TaNbPt2Se6Te2 [P3m1]
functional: MS-PBEl
density of states N(E) averaged over approximately EF ± 0.4 eV: 0.330 states/eV per atom

GaAl6NAs6 [Cm], uniaxial strain ∥ [100]: +1.2%
functional: r2SCAN
electron effective mass: 0.17 m_e

HP1-silicon(IV) sulfide [P2_1/c]
functional: PBEsol0
calculated minimum direct band gap: 5.149 eV

pyrite-type PbO2 [Pa-3], +3% uniaxial strain along [111]
functional: LDA
strain-induced change in total energy: 6.393 meV per atom
uniaxial stress (+ tensile, − compressive): 5.682 GPa

Bi2CN2O2 [P-3m1]
functional: HSE06
calculated minimum direct band gap: 3.304 eV

SrAuAs [P-6m2]
functional: r2SCAN
remark: doubtful: the average over energy may be far from the value at the Fermi level itself, and can even change the other way
density of states N(E) averaged over approximately EF ± 0.2 eV: 0.056 states/eV per atom

VPtSe2Te2 [P3m1]
functional: TM
density of states N(E) averaged over approximately EF ± 0.2 eV: 0.523 states/eV per atom
DOS spin polarization near EF: 66.02 %
largest atomic spin magnetic moment: 1.625 μ_B

In6BAs7 [R3m]
functional: PBEsol+D3(BJ)
remark: doubtful: it includes the strain energy of another functional's geometry
E_f: 0.04 eV/atom

Zr3InN2 [P6_3/mmc], 16 GPa
functional: r2SCAN
lattice constant a: 3.174 angstrom
c lattice constant: 19.85 angstrom
mass density: 7.987 g/cc
average distance from each atom to its closest neighbor: 2.367 angstrom
shortest Zr nearest-neighbour distance: 2.239 angstrom
maximum first-shell Zr–neighbour separation r_max: 2.244 angstrom

KLiTlBi [R3m]
functional: PBEsol
Voigt–Reuss–Hill shear modulus: 8.33 GPa
Hill Young's modulus EH: 21.45 GPa
C11: 35.74 GPa
C12: 14.24 GPa
C13: 11.39 GPa
C33: 17.49 GPa

cubic barium titanium oxide
functional: LDA
remark: doubtful
mh* (harmonic average over directions): 1.112 m_e

SnPbMg2Se2Te2 [P3m1], -3% biaxial strain in the (0001) plane
functional: WC
mh* (harmonic average over directions): 0.553 m_e
strain-induced change in total energy: 12.25 meV per atom
average in-plane normal stress (+ tensile, − compressive): -2.162 GPa

MgSc2O4 [Cmce]
functional: HSEsol
calculated minimum direct band gap: 5.137 eV

MoCr4Al [F-43m]
functional: r2SCAN
average volume per atom: 12.7 A^3/atom

TiZnAl [P6_3/mmc]
functional: MACE-MPA-0 (machine-learned potential)
bulk modulus K: 117 GPa

Cu2ZnSiS4 (CZSiS) [Ama2]
functional: MACE-MPA-0 (machine-learned potential)
E_f: -0.55 eV/atom